DFT results

Within PBEsol, Mo/Ru(0001) (single adatom, B step, triangular microfacet) is found to have a closest Ru contact distance at the base of the step of 2.43 Å, a Bader net atomic charge at the bottom of the step of 0.51 e and a size of the Hirshfeld local spin moment at the step foot of 0.00 μ_B.